Q: What does hybrid DFT (HSE06) give for N on C's site next to P on Si's site in 4H-SiC in P63mc (in its lowest form at each charge) (remark: the pair may not be bound; not checked against measurements)?
A: The ΔE_form at ε_vol = -1.5% (hydrostatic), q = +2, EF at VBM is -104 meV, the ΔE_form at ε_vol = +1.5% (hydrostatic), q = +2, EF at VBM is 103 meV, the ΔE_form (-2% biaxial strain, (001) plane, q = +2, EF at VBM) is -89 meV, the ΔE_form (+2% biaxial strain, (001) plane, q = +2, EF at VBM) is 404 meV, the formation enthalpy change of the defect in charge state +2 with uniaxial loading along [100] to -1% strain, preferred orientation, Fermi energy at the valence-band edge is 87 meV and the formation enthalpy change of the defect in charge state +2 with uniaxial loading along [100] to +1% strain, preferred orientation, Fermi energy at the valence-band edge is 117 meV.

Task: estimate the hybrid DFT (HSE06) result for a copper-for-gallium substitution (CuGa) in GaN (most favourable atomic arrangement for each defect charge) (remark: a doubtful electronic state; not checked against measurements).
Answer: ΔE_form at ε_vol = -1.5% (hydrostatic), q = -1, EF at VBM 30 meV, ΔE_form at ε_vol = +1.5% (hydrostatic), q = -1, EF at VBM -32 meV, ΔE_form (+2% biaxial strain, (001) plane, q = -1, EF at VBM) -223 meV, formation enthalpy change of the defect in charge state -1 with uniaxial loading along [100] to -1% strain, preferred orientation, Fermi energy at the valence-band edge -29 meV and formation enthalpy change of the defect in charge state -1 with uniaxial loading along [100] to +1% strain, preferred orientation, Fermi energy at the valence-band edge -53 meV

Q: What does hybrid DFT (HSE06) give for interstitial F in monoclinic HfO2 in P21/c (in its lowest form at each charge) (remark: not checked against measurements)?
A: The ΔE_form at ε_vol = -1.5% (hydrostatic), q = -1, EF at VBM is 72 meV, the ΔE_form at ε_vol = +1.5% (hydrostatic), q = -1, EF at VBM is -50 meV, the ΔE_form (-2% biaxial strain, (001) plane, q = -1, EF at VBM) is 73 meV, the change in defect formation energy at -1% strain under uniaxial stress along [100], charge state -1, Fermi level at the VBM is 12 meV and the change in defect formation energy at +1% strain under uniaxial stress along [100], charge state -1, Fermi level at the VBM is -28 meV.